| Compound | System | Method | Remark | Segregation energy from the film's middle (negative if favorable) [eV per Mg] |
|---|---|---|---|---|
| unsupported (10-10) slab of corundum-type α-Al2O3 (space group R-3c) containing 8 cation layers | indexed on a 4.8 × 4.8 × 13.0 Å cell, 2×1 cell, bare, doped with 2 Mg for Al and 1 O vacancy per 123 Å² cell, dopants in the second cation layer | r²SCAN on r²SCAN+rVV10 geometries | the same calculation in r2SCAN+rVV10 missed its lab check; includes a move of the O vacancy to the surface | -0.351 |
| free-standing (101) slab of tetragonal (P42/nmc) HfO2 with 6 cation layers | indexed with a = 3.6 Å, b = 3.6 Å, c = 5.2 Å, no adsorbates, Mg-doped in the first cation layer, 1 Mg on Hf sites and 1 O vacancy per 45 Å² cell | PBEsol on r²SCAN+rVV10 geometries | the same calculation in r2SCAN+rVV10 missed its lab check; includes the doped film's leaving its phase; includes the doped film's leaving its phase with the dopants in the middle | -0.818 |